Within DFT-r2SCAN, orthorhombic Nb3BP (Cmcm) is found to have a shortest Nb–B bond length of 2.19 angstrom and a shortest Nb–P bond length of 2.50 angstrom.